Calculated properties

Rh₂CeBaP₂ (space group P3̄m1, No. 164) was studied in PBE, where its net magnetic moment equals 0.00 μB/atom.